First-principles data

Compound; Case; Theory; Remark; Result
complex of one nitrogen vacancy and 2 hydrogen atoms near the interface of Si₃N₄ on the polar surfaces of GaN; 6.0 Å into the GaN from interface 2, the N face, (000-1), of GaN against Si3N4; HISS; "one site in one model; its depth differs with its charge; the same calculation in HSE06 missed its lab check"; ε(+3/+1) − E_VBM, GaN 2.14 eV
Ga vacancy with added 3 H near the interface of Al₂O₃ on GaN(0001); 0.8 Å into the GaN from interface 1, the Ga face, (0001), of GaN against Al2O3; DFT (r2SCAN); "one site in one model; one charge is only metastable; the defect moves or rebonds away from this site; includes a wider rearrangement of the stack; an unsure charge correction; its depth differs with its charge; the same calculation in HSE06 missed its lab check"; "ε(+6/+5) − E_VBM, GaN -0.27 eV; ε(+5/0) − E_VBM, GaN -0.01 eV"
near-interface H interstitial at HfO₂ on GaN(0001); 1.1 Å into the amorphous HfO2 from interface 1, the Ga face, (0001), of GaN against HfO2, bonded to 1 O at charge +1, bonded to 1 Ga + 1 Hf at charge -1; hybrid DFT (HSE06); "one site in one model; a metastable level; the H stays a proton, with its electrons on the stack's own atoms; its depth differs with its charge; this method missed its lab check"; "ε(0/-1) − E_VBM, GaN 1.66 eV; thermodynamic transition level (0/-1), energy below the conduction band edge of GaN 1.55 eV; 0/-1 CTL referenced to the VBM of amorphous HfO₂ 2.65 eV; trap depth below the conduction band of amorphous HfO₂, 0/-1 transition 2.90 eV"
near-interface H interstitial at Al₂SiO₅ on GaN(0001); 2.8 Å into the amorphous Al2SiO5 from interface 2, the N face, (000-1), of GaN against Al2SiO5, bonded to 1 O at charge +1, bonded to 1 Al at charge -1; HISS; "one site in one model; one charge is only metastable; its depth differs with its charge; the same calculation in HSE06 missed its lab check"; ε(+1/0) − E_VBM, GaN 6.04 eV
near-interface H interstitial at SiO₂ on GaN(11̄00); 4.6 Å into the amorphous SiO2 from interface 1, bonded to 1 O at charge +1, bonded to 1 Si at charge -1; HISS; "one site in one model; one charge is only metastable; its depth differs with its charge; the same calculation in HSE06 missed its lab check"; ε(+1/0) − E_VBM, GaN 4.88 eV
interstitial H near the interface of pseudomorphic Al0.5Ga0.5N on GaN(0001); 2.6 Å into the Al0.5Ga0.5N from interface 2, the N face, (000-1), of GaN against Al0.5Ga0.5N, bonded to 1 Ga + 1 N at charge +1, bonded to 1 Al + 2 Ga at charge -1; HISS; "one site in one model; one charge is only metastable; the same calculation in HSE06 missed its lab check"; ε(+1/0) − E_VBM, GaN 4.14 eV